Simulation summary

crystal & symmetry & system & theory & elastic strain energy [meV per atom] & uniaxial stress (tension positive) [GPa] \\
\hline
trigonal Al$_6$P$_3$AsSb$_2$ & P3m1, #156 & +0.5% axial strain in the [0001] direction & PBEsol & 0.217 & 0.642 \\